DFT results

Compound, Space group, System, Functional, Remark, Result
Sr2SiO4, Fddd, -, rigid-ion Morse (force field), -, incompressibility 70 GPa
rhombohedral La₂AsBi, R3̄m, "substitutional Sn impurity at the Bi site, on 1 of 7 sublattice sites", mBEEF, doubtful: it includes the strain energy of another functional's geometry, substitution energy E_sub 1.29 eV